Calculated properties

compound & space group & theory & result \\
\hline
intermetallic VZn2 & No. 63 & r2SCAN & number of electrons in occupied 3d states per V atom 4.2; occupied V 3d band center relative to the Fermi level -1.55 eV; number of electrons in occupied 3d states per Zn atom 10; occupied Zn 3d band center relative to the Fermi level -7.67 eV \\
barium lanthanum tantalum oxide (Ba4LaTa10O30) & No. 44 & r2SCAN & density of states at the Fermi level with spin-orbit coupling 0.10 per eV per atom \\
rubidium telluride (Rb2Te2) & No. 55 & r2SCAN+rVV10 & single-crystal elastic constant C44 12.5 GPa; single-crystal elastic constant C55 11.1 GPa; single-crystal elastic constant C66 11.0 GPa \\
silver manganese sulfide (AgMnS2) & No. 8 & HSE06 & calculated VBM–CBM gap 0.0 eV \\
CaBiO3 & Pnma & HSE06 & calculated SOC-corrected band gap 0.00 eV \\
LiZnPSe4 & No. 82 & r2SCAN+rVV10 & modulus of rigidity 13.8 GPa; Young's modulus 35.8 GPa; Poisson's ratio 0.30; mass density 4.09 g/cm3; K 29.6 GPa; universal anisotropy index A^U 1.4 \\
Cs4U(SCN)8 & No. 85 & r2SCAN+rVV10 & average Bader charge of Cs 0.87 e; average Bader charge of U 2.74 e; average Bader charge of C 0.48 e; average Bader charge of N -1.45 e; average Bader charge of S 0.20 e \\
Ti2Co2Ga & Immm & r2SCAN & single-crystal elastic constant C11 280 GPa; single-crystal elastic constant C12 113 GPa; single-crystal elastic constant C13 138 GPa; single-crystal elastic constant C22 362 GPa; single-crystal elastic constant C23 97.3 GPa; single-crystal elastic constant C33 235 GPa \\
intermetallic Mg2In5Bi & No. 55 & r2SCAN & plasma frequency 6.09 eV; square root of the mean-square Fermi velocity 9.40 ×10⁵ m/s; ρλ 13.5 ×10⁻¹⁶ Ω m²; min. plasma freq. 5.71 eV; Drude plasma energy (maximum over directions) 6.38 eV; best-axis ρλ 12.5 ×10⁻¹⁶ Ω m² \\
PuO2Cl2 & No. 62 & HSE06 & calculated VBM–CBM gap 2.4 eV \\
lanthanum silver zinc silicide (La2AgZn4Si3) & No. 115 & r2SCAN & R at λ = 450 nm 54 %; R at λ = 550 nm 54 %; R at λ = 633 nm 54 %; R at λ = 650 nm 54 % \\
intermetallic Ta4NiAl & No. 124 & r2SCAN & DOS at the Fermi level 0.70 per eV per atom \\
BaTe & P63/mmc & r2SCAN with spin–orbit coupling & magnitude of the valence-band spin splitting 0.00 meV; valence-band spin-splitting constant 0.00 eV Å; conduction-band spin splitting 0.00 meV; conduction-band spin-splitting coefficient α 0.00 eV Å \\
Y3Fe2Co7 & R-3m & r2SCAN & worst-axis ρ_0λ 19.2 ×10⁻¹⁶ Ω m²; spin polarization of the current 45 % \\
KCmW2O8 & No. 15 & r2SCAN & E above hull 0.0 meV/atom; atomization energy per atom 6.32 eV atom⁻¹; mass density 7.88 g/cm3; net magnetisation 0.00 μB per formula unit; formation energy E_f calculated with spin–orbit coupling (SOC) -2.696 eV atom⁻¹ \\
yttrium copper gold germanide (Y2CuAuGe2) & No. 156 & HSE06 & calculated SOC-corrected band gap 0.00 eV \\